Simulation summary

Compound & Symmetry & Case & Method & Remark & Ionization energy [eV] \\
\hline
In5As3Sb2 & I-4m2 & (100) surface, 4.4 Å film & DFT-PBEsol & - & 4.7 \\
ZnPTe$_3$ & C2/m, monoclinic & 2D sheet, 1 layer & hybrid DFT (HSE06) & - & 5.3 \\
rock-salt MgSe(001) & - & 16.3 Å film & DFT-PBEsol & - & 5.3 \\
Janus PtSSe & P3m1 & sheet, 2 layers & DFT (LDA) & doubtful & 5.6 \\
Sb$_2$SeTe$_2$ & R-3m, rhombohedral & 2D sheet, 2 layers & hybrid DFT (HSE06) & - & 5.3 \\
HfSnS$_4$ & C2/m, monoclinic & 2D sheet, 1 layer & vdW-DF-cx & - & 6.5 \\
In$_2$GaPAs$_2$(010) & Imm2, orthorhombic & 8.3 Å film & DFT-PBEsol & - & 4.9 \\
Al$_2$CO(11-20) & P-6m2, hexagonal & 6.9 Å film & DFT-PBEsol & - & 5.3 \\
SnSi$_2$Ge$_3$(100) & I-4m2, tetragonal & 4.1 Å film, hydrogen-capped & DFT-PBEsol & - & 4.7 \\
InGaS$_2$ & P-3m1, trigonal & 2D sheet, 3 layers & HSEsol & doubtful & 6.3 \\
high-pressure rhombohedral KO$_3$Cl(11-20) & - & 5.7 Å film & DFT (r2SCAN) & - & 6.9 \\
WSSe & R3m & sheet, 3 layers & hybrid DFT (HSE06) & doubtful & 6.1 \\